## Mg₅In [R32, no. 155]
DFT-PBE results
computed band gap: 0.00 eV

## GaTe, free-standing 2D crystal
PBE0@PBE results
VBM depth below vacuum: 5.61 eV

## TaNbTiN₃ [Amm2, no. 38]
DFT-PBEsol results
formation enthalpy: -1.44 eV atom⁻¹

## MnCo₆Pt [P4/mmm, no. 123], (100) plane strained biaxially by +0.75%
DFT-PBEsol results
cell volume per atom: 11.1 Å^3/atom

## Hf₃Si₃N₈ [R3̄m, no. 166]
PET-MAD-S 1.6+D3(BJ) (machine-learned potential) results
bulk modulus B: 242 GPa

## WRu₃ [P6₃/mmc, no. 194]
rSCAN results
formation enthalpy: -0.05 eV atom⁻¹

## ZrTe₂ [P3̄m1, no. 164]
r2SCAN+D3(BJ) results
bulk modulus B: 27 GPa

## WZrS4 [C2]
DFT-PBE results
cell volume per atom: 29.8 Å^3/atom

## BiGaO₃ [R3c, no. 161], (0001) plane strained biaxially by -2.25%
PET-OMAD-S (machine-learned potential) results
cell volume per atom: 11.7 Å^3/atom

## FeCo₃ [Pmmm, no. 47], +1% [010] uniaxial strain
DFT-PBEsol results
cell volume per atom: 10.6 Å^3/atom

## HfV₂C₃ [C2/m, no. 12]
DFT (LDA) results
computed band gap: 0.00 eV

## wurtzite CdSe, +3% [0001] uniaxial strain
bond-order (force field) results
frequency of the lowest Γ-point optical mode (negative values denote imaginary frequencies): 56.07 cm^-1

## PbSn₃O₈ [Cmmm, no. 65]
SevenNet-0 (machine-learned potential) results
cell volume per atom: 13.1 Å^3/atom

## PbAl₂ZrO₆ [P4/mmm, no. 123]
TPSS results
remark: doubtful
mh* (harmonic average over directions): 0.459 mₑ

## In7AlSb7As [Pm]
DFT-r2SCAN results
average distance from the Sb site to its 4 nearest neighbors: 2.810 Å

## GaAlPSb [P3m1, no. 156]
DFT-r2SCAN results
bulk modulus B: 69 GPa

## bct Sn [I4/mmm]
DFT-PBE results
average DOS within approximately ±0.2 eV of the Fermi level: 0.517 states/eV per atom
Fermi velocity averaged over the Fermi surface: 15.56 10⁵ m/s

## GeAl₂ [P3̄m1, no. 164]
DFT-PBE results
formation enthalpy: 0.12 eV atom⁻¹

## BN, sheet
DFT-PBEsol results
VBM depth below vacuum: 5.89 eV

## ZrPN₃ [Amm2, no. 38]
DFT-r2SCAN results
mass density: 3.756 g/cm^3
average nearest-neighbor distance ⟨dNN⟩: 1.730 Å
unit-cell parameter a: 2.977 Å
unit cell dimension b: 5.509 Å
lattice parameter c: 8.854 Å
average distance from the Zr site to its 5 nearest neighbors: 2.112 Å

## TaRu₃ [P6₃/mmc, no. 194]
PET-OMat-S (machine-learned potential) results
total energy with respect to the Pm3̄m structure: 3.64 meV atom⁻¹

## Pb₃TiZr₂O₉ [Cmmm, no. 65], pressure: 3 GPa
DFT-PBEsol results
cell volume per atom: 13.3 Å^3/atom

## HfTiV₂O₈ [Imm2, no. 44]
DFT (LDA) results
cell volume per atom: 10.2 Å^3/atom

## BaCu₂SnSe₄ [Ama2, no. 40], -3% (001) biaxial strain, out-of-plane dimension fixed
MACE-MPA-0 (machine-learned potential) results
E_strain: 13.21 meV atom⁻¹
⟨σ∥⟩ (tension positive): -2.809 GPa